Computed values

Formula, Symmetry, System, Functional, Result
sodium europium fluoride Na3EuF6, R-3, 151Eu Mössbauer spectroscopy, r2SCAN meta-GGA, europium isomer shift referenced to EuF3 2.0 mm/s
EuAl3CmO7, Cmm2, 151Eu Mössbauer spectroscopy, r2SCAN meta-GGA, europium isomer shift referenced to EuF3 -13.3 mm/s; e²qQ for Eu -20.30 mm/s; europium electric field gradient (Vzz) -16.2 ×10²¹ V/m²; ηQ(Eu) 0.23
LiEuBO3, C2/m, 151Eu Mössbauer spectroscopy, r2SCAN meta-GGA, europium isomer shift referenced to EuF3 -13.3 mm/s; e²qQ for Eu 21.93 mm/s; europium electric field gradient (Vzz) 17.4 ×10²¹ V/m²; ηQ(Eu) 0.39
intermetallic Rb2CaEuBi2, P-4m2, 151Eu Mössbauer spectroscopy, r2SCAN+rVV10, europium isomer shift referenced to EuF3 -9.6 mm/s; e²qQ for Eu 6.48 mm/s; europium electric field gradient (Vzz) 5.15 ×10²¹ V/m²; ηQ(Eu) 0.00
EuPd(IO3)4, P1, 151Eu Mössbauer spectroscopy, r2SCAN meta-GGA, europium isomer shift referenced to EuF3 -10.2 mm/s; e²qQ for Eu 17.03 mm/s; europium electric field gradient (Vzz) 13.5 ×10²¹ V/m²; ηQ(Eu) 0.58
Ca3EuN2I2, Pm, 151Eu Mössbauer spectroscopy, r2SCAN meta-GGA, europium isomer shift referenced to EuF3 -8.7 mm/s; e²qQ for Eu 8.32 mm/s; europium electric field gradient (Vzz) 6.62 ×10²¹ V/m²; ηQ(Eu) 0.15
EuPdTeO6, P312, 151Eu Mössbauer spectrum, r2SCAN meta-GGA, europium isomer shift referenced to EuF3 -5.0 mm/s
EuCu(SeO3)2, C2/c, 151Eu Mössbauer spectrum, r2SCAN meta-GGA, europium isomer shift referenced to EuF3 -7.3 mm/s